{"compound": "Cs2Sr9Te9", "space_group": "I4/mmm", "method": "r²SCAN+rVV10", "formation energy per atom [eV/atom]": -1.80}
{"compound": "ScBC", "space_group": "P63/mmc", "method": "r2SCAN meta-GGA", "formation energy per atom [eV/atom]": -0.66}
{"compound": "Lu2Ge3O6N2", "space_group": "C2/m", "method": "DFT (PBE)", "formation energy per atom [eV/atom]": -1.83}
{"compound": "PbMo6Se6S2", "space_group": "P-1", "method": "r2SCAN meta-GGA", "formation energy per atom [eV/atom]": -0.65}
{"compound": "HBO2", "space_group": "P212121", "method": "r2SCAN meta-GGA", "formation energy per atom [eV/atom]": -1.98, "observed": "HBO2 (phase not stated): formation enthalpy = -794.25 kJ/mol (298.15 K)"}
{"compound": "EuOBr", "space_group": "P4/nmm", "method": "r2SCAN meta-GGA", "formation energy per atom [eV/atom]": -2.69}
{"compound": "TiNF", "space_group": "I41md", "method": "HSE06 hybrid DFT", "formation energy per atom [eV/atom]": -2.23}
{"compound": "ScTeCl", "space_group": "Pmmn", "method": "r²SCAN+rVV10", "formation energy per atom [eV/atom]": -1.87}
{"compound": "Na4W5O16", "space_group": "I4/mmm", "method": "r2SCAN meta-GGA", "formation energy per atom [eV/atom]": -2.29}
{"compound": "vacancy-ordered double perovskite Cs2TeI6", "method": "HSEsol", "formation energy per atom [eV/atom]": -0.90}
{"compound": "PuVB4", "space_group": "Cmmm", "method": "DFT (PBE)", "formation energy per atom [eV/atom]": -0.61}
{"compound": "La2CuGaO6", "space_group": "I4/m", "method": "r2SCAN meta-GGA", "formation energy per atom [eV/atom]": -2.58}
{"compound": "Co2(PO4)F", "space_group": "I41/amd", "method": "r²SCAN+U", "formation energy per atom [eV/atom]": -2.11}
{"compound": "LuPaSe4", "space_group": "P2/c", "method": "r²SCAN+rVV10", "formation energy per atom [eV/atom]": -1.73}
{"compound": "LaBi2O4I", "space_group": "P4/mmm", "system": "no spin", "method": "DFT (PBE)", "formation energy per atom [eV/atom]": -1.88}
{"compound": "Rb2CrBr2Cl2", "space_group": "Cmce", "method": "r²SCAN+rVV10", "formation energy per atom [eV/atom]": -1.81}